r2SCAN meta-GGA run on YZr3N4 [Pm-3m] finished: mass density = 6.90 g cm⁻³, signed distance to the hull of all other phases (positive above) = 51 meV/atom, energy of cohesion = 6.96 eV per atom, density of states at the Fermi level = 0.28 per eV per atom
r2SCAN meta-GGA run on Fe3Ni [P4/mmm] finished: mass density = 8.13 g cm⁻³, signed distance to the hull of all other phases (positive above) = 24 meV/atom, energy of cohesion = 4.70 eV per atom, density of states at the Fermi level = 0.55 per eV per atom
r2SCAN meta-GGA run on TmY7Ac8O24 [P1] finished: mass density = 7.68 g cm⁻³, signed distance to the hull of all other phases (positive above) = 56 meV/atom
r2SCAN+U+rVV10 run on CdI2-type cobalt dioxide finished: mass density = 5.11 g cm⁻³, signed distance to the hull of all other phases (positive above) = 201 meV/atom